With HISS, we obtain for a neutral vacancy on the Cu sublattice in CaRhCu4 (No. 216) (calculated in a cell of 24 atoms) a density of states within about 0.4 eV of the Fermi level of 0.284 states/eV per atom.

Calculations on Zn-site Ga in Cu4Zn3 (No. 148) (on 1 of 12 sublattice sites) with BEEF-vdW yield a density of states within about 0.4 eV of the Fermi level of 0.259 states/eV per atom.

Calculations on VTaO4 (No. 14) with DFT (LDA) yield a density of states within about 0.4 eV of the Fermi level of 0.400 states/eV per atom, a spin polarisation near the Fermi level of 80.81 % and a largest spin moment on one atom of 1.665 μB.

Calculations on HfTiAl4 (F-43m) with DFT-r2SCAN yield a density of states within about 0.4 eV of the Fermi level of 0.372 states/eV per atom.

With HISS, we obtain for La6CO5 (No. 12) a density of states within about 0.4 eV of the Fermi level of 0.289 states/eV per atom.

Calculations on In-site Hg in LaNi2In (No. 51) (on 1 of 8 sublattice sites) with DFT (LDA) yield a density of states within about 0.4 eV of the Fermi level of 0.696 states/eV per atom.

Calculations on a neutral Cs interstitial in CsKIn2Pb2 (P4mm) (24-atom cell) with DFT-r2SCAN (remark: doubtful) yield a density of states within about 0.4 eV of the Fermi level of 0.198 states/eV per atom.

Calculations on a neutral Pt vacancy in Rh2Pt (Pnma) (24-atom cell) with HSE03 yield a density of states within about 0.4 eV of the Fermi level of 1.170 states/eV per atom.

With DFT-PBEsol, we obtain for Zr-site Mo in Zr2S (No. 194) (on 1 of 16 sublattice sites) a density of states within about 0.4 eV of the Fermi level of 0.709 states/eV per atom.

Calculations on Co-site Ni in Ru6CoAg (No. 123) (on 1 of 4 sublattice sites) with DFT-PBEsol yield a density of states within about 0.4 eV of the Fermi level of 1.338 states/eV per atom.

With DFT-r2SCAN, we obtain for a neutral C interstitial defect in Nb11W5 (No. 221) (calculated in a cell of 32 atoms) a density of states within about 0.4 eV of the Fermi level of 0.855 states/eV per atom.

With r2SCAN+rVV10, we obtain for Co substituting for Pt in Y2PtSi3 (P6/mmm) (1 in 4) a density of states within about 0.4 eV of the Fermi level of 0.337 states/eV per atom.